Calculated properties

When ordered Hf₀.₅Zr₀.₅I₂Cl [C2, no. 5] (-2% biaxial strain parallel to (001)) is calculated with OFR2 (remark: doubtful), the average DOS within approximately ±0.2 eV of the Fermi level is 0.437 states/eV per atom.

When Nb2Mo2CN3 [P3m1] is calculated with GGA-PBEsol, the volume per atom is 10.4 A^3/atom.

We ran EV93 on cubic perovskite TlMnCl3 [Pm-3m] and found that its magnetic moment per atom is 0.00 Bohr magnetons per atom.

We ran r²SCAN on Pb3ZrTi2O9 [Pm] (+0.8% uniaxial strain along [001]) (remark: doubtful) and found that its hole effective mass (harmonic mean over directions) is 0.564 m0.

When Co1 P1 Ti1 [F4̄3m, no. 216] is calculated with GGA-PBEsol, the electron effective mass m* is 0.58 m0.

When PdPtAu7 [P-31m] is calculated with r²SCAN, the volume per atom is 17.0 A^3/atom.

When Cd5 Se3 Te3 Zn1 [Pm, no. 6] is calculated with SevenNet-0 (machine-learned potential), the ΔEf is -0.54 eV atom⁻¹.

When wadsleyite (magnesium orthosilicate) (+3.6% (001) biaxial strain, out-of-plane dimension fixed) is calculated with GGA-PBEsol, the electron effective mass m* is 0.36 m0.

We ran WC on Mg1 N4 Sn3 [I4/mmm, no. 139] and found that its volume per atom is 13.1 A^3/atom.

We ran GGA-PBEsol on Cs₃AlF₆ (tricesium hexafluoroaluminate) [I4/mmm, no. 139] and found that its ΔEf is -3.12 eV atom⁻¹.

We ran HSE06+D3 on C₁₂H₄F₄Cl₂Se₂ [P1̄, no. 2] (remark: doubtful) and found that its hole effective mass (harmonic mean over directions) is 1.050 m0.

We ran vdW-DF3-opt1 on Al1 In6 Sb7 [R3, no. 146] and found that its volume per atom is 34.0 A^3/atom.

We ran GAM on MoNi3 [Pmmm] (remark: without LO-TO splitting) and found that its maximum zone-center phonon frequency (no LO-TO splitting) is 276 1/cm.

When Pb2TiO4 [I4/mmm] (at 3 GPa) is calculated with RS-DDH, the calculated minimum direct energy gap is 2.470 eV.

We ran HSE06+D3 on CO₂ (carbon dioxide) [Pbcn, no. 60] (at 1 gigapascals) and found that its electron effective mass m* is 0.71 m0.

We ran rev-vdW-DF2 on Nb2 S3 Se3 Ta1 [P3m1, no. 156] and found that its average DOS within approximately ±0.2 eV of the Fermi level is 0.593 states/eV per atom.